Computed values

| crystal | case | method | remark | result |
|---|---|---|---|---|
| α-cristobalite SiO2(101) terminated by 4.9 non-geminal single silanol groups per nm² | reaction O-H* + SiMe3Cl + pyridine → O-SiMe3* + pyridine·HCl (first ligand exchange), 1.63 nm² slab cell | RPBE//r2SCAN+rVV10 | r2SCAN+rVV10 missed its lab check on barriers | activation barrier from the adsorbed state 1.62 eV; apparent activation energy (TS relative to the separated reactants) 1.48 eV; reverse barrier height with respect to the products in their adsorbed state 1.13 eV; energetic span δE, max(Ej − Ei) with state j after state i, desorption included 1.62 eV |
| Si(111), with one H on each top Si atom | etch step (*Si)SiH2F + H2O(g) → *SiH + SiH2F(OH)(g) (H2O breaking the last Si-Si back bond), 1.15 nm² cell | rev-vdW-DF2//r2SCAN+rVV10 | r2SCAN+rVV10 missed its lab check on barriers | energy barrier from the adsorbed reactants to the transition state 1.14 eV; E(TS) − E(separated reactants) 0.94 eV; energy barrier for the back reaction from the adsorbed product complex 1.89 eV; maximum energy increase from any state to any later state along the reaction path, counting desorption 1.14 eV |